First-principles data

Within vdW-DF-cx, ordered Mg0.6Cd0.2Hg0.2Se0.2Te0.8 [#8] is found to have an enthalpy of mixing ΔH_mix from the Imm2 end members Cd4HgSeTe4 and Mg4HgSeTe4 of -4.410 meV per atom.